DFT results

Task: estimate the DFT-PBEsol result for F diffusion along the coherent interface of W(001) with TiN(001) (1:1 surface unit cells, twist angle 0°, in-plane strain in TiN of 5.9% and 5.9%) (remark: the same calculation in r2SCAN missed its lab check; an idealized interface; metastable, as the host can rebuild around the defect).
Answer: segregation energy from its most stable site in bulk W (negative if bound) -1.94 eV